We ran r²SCAN on DyOs2 (P63/mmc) and found that its N(E_F) including spin-orbit coupling is 0.95 per eV per atom.